First-principles data

Calculations on chalcopyrite AgGaTe2 with an optimally tuned hybrid (PBE-based) yield a tuned fraction of short-range exact exchange of 30.2 % and a spatial spread of the Wannier orbital on which the hybrid functional is tuned of 3.19 Å². Calculations on triclinic Cd3GeLi2SSe2Te3 in P1, no. 1 with an optimally tuned hybrid (PBE-based) yield a tuned fraction of short-range exact exchange of 37.6 % and a spatial spread of the Wannier orbital on which the hybrid functional is tuned of 3.03 Å². Calculations on Pb3O2Br2 in Pnma with an optimally tuned hybrid (PBE-based) yield a tuned fraction of short-range exact exchange of 40.4 % and a spatial spread of the Wannier orbital on which the hybrid functional is tuned of 2.30 Å². Calculations on orthorhombic ordered AlSb0.25As0.75 in Pmn21, no. 31 with an optimally tuned hybrid (PBE-based) yield a tuned fraction of short-range exact exchange of 29.0 % and a spatial spread of the Wannier orbital on which the hybrid functional is tuned of 3.20 Å². Calculations on NaCl-type CaTe with an optimally tuned hybrid (PBE-based) yield a tuned fraction of short-range exact exchange of 39.8 % and a spatial spread of the Wannier orbital on which the hybrid functional is tuned of 2.99 Å². Calculations on baddeleyite-type NNbO with an optimally tuned hybrid (PBE-based) yield a tuned fraction of short-range exact exchange of 11.5 % and a spatial spread of the Wannier orbital on which the hybrid functional is tuned of 2.04 Å².